First-principles data

Q: What does DFT (r2SCAN) give for CaRhPdAl₅ in #44?
A: The elastic stiffness constant C11 is 95.1 GPa, the elastic stiffness constant C12 is 70.0 GPa, the elastic stiffness constant C13 is 72.8 GPa, the elastic stiffness constant C22 is 149 GPa, the elastic stiffness constant C23 is 76.3 GPa and the elastic stiffness constant C33 is 126 GPa.

Task: estimate the DFT (r2SCAN) result for BaGeO3 in P-1.
Answer: elastic stiffness constant C45 -2.3 GPa, elastic stiffness constant C46 -2.6 GPa and elastic stiffness constant C56 -8.1 GPa

Task: estimate the DFT (r2SCAN) result for NbMnGa₂ in #123.
Answer: elastic stiffness constant C11 199 GPa, elastic stiffness constant C12 83.6 GPa, elastic stiffness constant C13 105 GPa, elastic stiffness constant C33 201 GPa, elastic stiffness constant C44 97.0 GPa and elastic stiffness constant C66 86.4 GPa

Task: estimate the DFT (r2SCAN) result for Fe₂AlSi in #225.
Answer: elastic stiffness constant C11 404 GPa, elastic stiffness constant C12 160 GPa and elastic stiffness constant C44 161 GPa

Task: estimate the r²SCAN+U result for double perovskite Ca₂MnReO₆.
Answer: elastic stiffness constant C11 215 GPa, elastic stiffness constant C12 104 GPa, elastic stiffness constant C13 94.1 GPa, elastic stiffness constant C22 226 GPa, elastic stiffness constant C23 102 GPa and elastic stiffness constant C33 230 GPa

Q: What does DFT (r2SCAN) give for Cr₃RhAs₄ in #10?
A: The elastic stiffness constant C46 is -6.3 GPa.

Task: estimate the r²SCAN+U result for LaBiZnFeO₆ in #7.
Answer: elastic stiffness constant C11 214 GPa, elastic stiffness constant C12 100 GPa, elastic stiffness constant C13 104 GPa, elastic stiffness constant C22 145 GPa, elastic stiffness constant C23 120 GPa and elastic stiffness constant C33 205 GPa

Task: estimate the DFT (r2SCAN) result for SrAg₈Ga₄ in #139.
Answer: elastic stiffness constant C11 139 GPa, elastic stiffness constant C12 52.5 GPa, elastic stiffness constant C13 58.0 GPa, elastic stiffness constant C33 137 GPa, elastic stiffness constant C44 8.9 GPa and elastic stiffness constant C66 21.9 GPa

Q: What does DFT (r2SCAN) give for La₂IrAgZn in #11?
A: The elastic stiffness constant C46 is 4.4 GPa.

Task: estimate the r²SCAN+U result for LaCrF₇ in #14.
Answer: elastic stiffness constant C11 87.3 GPa, elastic stiffness constant C12 25.7 GPa, elastic stiffness constant C13 37.9 GPa, elastic stiffness constant C22 45.1 GPa, elastic stiffness constant C23 27.9 GPa and elastic stiffness constant C33 70.2 GPa

Q: What does r²SCAN+U give for NiMnP₂O₇ in #5?
A: The elastic stiffness constant C11 is 243 GPa, the elastic stiffness constant C12 is 72.3 GPa, the elastic stiffness constant C13 is 100 GPa, the elastic stiffness constant C22 is 212 GPa, the elastic stiffness constant C23 is 120 GPa and the elastic stiffness constant C33 is 214 GPa.

Q: What does DFT (r2SCAN) give for pseudowollastonite (CaSiO₃) in #15?
A: The elastic stiffness constant C11 is 137 GPa, the elastic stiffness constant C12 is 44.7 GPa, the elastic stiffness constant C13 is 71.1 GPa, the elastic stiffness constant C22 is 135 GPa, the elastic stiffness constant C23 is 72.6 GPa and the elastic stiffness constant C33 is 170 GPa.